Simulation summary

BaCaCuO₃ (C2/m, monoclinic) by GGA-PBEsol → incompressibility 104 GPa